First-principles data

| formula | symmetry | system | theory | remark | result |
|---|---|---|---|---|---|
| Sc3GaO6 | R-3 | substitutional samarium on the scandium site | r2SCAN with HSE06 band edges | 4f levels left out | transition level above valence band (+1/0) 0.61 eV; transition level below conduction band (+1/0) 5.65 eV |
| h-BN | - | H_i–Mg_B center | PBE0 | - | transition level above valence band (+1/0) 1.08 eV; transition level above valence band (0/-2) 5.32 eV |